DFT results

AgCuGa$_{2}$O$_{4}$ in P$\bar{6}$m2 was studied in MACE-MPA-0 (machine-learned potential), where its K$_{0}$ equals 134 GPa. Y$_{6}$Cd$_{2}$AlIn$_{3}$ in I4mm was studied in DFT (PBEsol), where its K$_{0}$ equals 66 GPa. Ga4BAs4Sb in R3m was studied in SevenNet-0 (machine-learned potential), where its K$_{0}$ equals 59 GPa. K$_{2}$NaIBr$_{2}$ in Immm was studied in DFT (PBEsol), where its K$_{0}$ equals 15 GPa.